* HfSe2 in Pbca: r2SCAN (remark: without LO-TO splitting) top zone-centre optical mode 245 1/cm
* W3Mn in Cmmm: HISS (remark: doubtful; without LO-TO splitting) top zone-centre optical mode 252 1/cm
* LiLaS2 in R3m: HSE06+BSE (remark: doubtful) exciton binding energy (lowest direct state) 0.364 eV, first bright exciton energy EX 2.858 eV, n_BSE(589 nm) 2.626
* NiAs-type ScTe, +1% uniaxial strain along [1-100]: HISS theoretical band gap Eg 0.00 eV
* CoPS4 in No. 12: rVV10 hole effective mass (harmonic mean over directions) 1.195 m_0, G_Hill 32.78 GPa, Young's modulus E in the Hill approximation 80.74 GPa, ν (Hill average) 0.232
* ILa3O4 in No. 123, on the lattice of La3O4At: SG4 ε(0) 20.2
* Zn5AuCu2 in I4/mmm: r2SCAN formation energy per atom -0.09 eV per atom
* Ca2Ga2SrZn2 in No. 166: PET-OMat-S (machine-learned potential) G_Hill 22.13 GPa, Young's modulus E in the Hill approximation 53.59 GPa, elastic modulus C11 82.57 GPa, elastic modulus C12 16.67 GPa, elastic modulus C13 20.84 GPa, elastic modulus C33 29.08 GPa
* AlGaSrZn2 in No. 44: r2SCAN N(E) within ~0.2 eV of EF 0.313 states/eV per atom, unscreened plasma energy averaged over polarisation directions 5.653 eV, ⟨ρλ⟩ (orientational average) 14.07 10⁻¹⁶ Ω m²
* Ag2Se3Ti in No. 44, on the lattice of Ag2SnSe3: TPSS theoretical direct gap Eg,dir 1.216 eV
* TeZr2 in No. 194: PBEsol N(E) within ~0.2 eV of EF 0.438 states/eV per atom
* GePb2Sn in No. 166: PET-OMat-S (machine-learned potential) average volume per atom 36.8 Å³/atom